Compound  Symmetry  Functional  Remark  Excess enthalpy over a mechanical mixture of Pmc21 CaPdP and Pmc21 SrPdP [meV/atom]
Sr3CaPd4P4  Pmm2  WC  doubtful: it includes the strain energy of another functional's geometry  7.275